Within DFT-r2SCAN, a neutral interstitial H atom (H_i) in Hg3Cd3Se2Te4 (P1, no. 1) (24-site supercell, all Δμ = 0 relative to the elemental phases) is found to have an E_f of 1.16 eV.